First-principles data

* clean Si(100) surface with the p(2×2) buckled-dimer reconstruction, one impact of a neutral 50 eV Ar atom, incident at 75° from the normal, on a line that passes 1.56 Å from Si at the top and 1.55 Å from Si 0.7 Å below the top, slab at 0 K, at the moment of the greatest force on the projectile: RPBE on r²SCAN geometries (remark: not checked against measurements; one trajectory, not a mean) potential energy referenced to the undisturbed surface and a distant projectile 4.54 eV